First-principles data

1. MoRe3Si4 [R3]: DFT-r2SCAN E_f -0.30 eV atom⁻¹
2. BaGeSi [Pnma]: DFT-r2SCAN V/N 30.1 A^3/atom
3. Zn4GaAl [P-3m1]: DFT-r2SCAN bulk modulus 85 GPa
4. Ba3Bi4 [Fdd2]: r2SCAN+rVV10 ρ 7.13 g/cm^3, energy relative to the most stable decomposition products 21 meV atom⁻¹, cohesive energy of the solid 3.38 eV atom⁻¹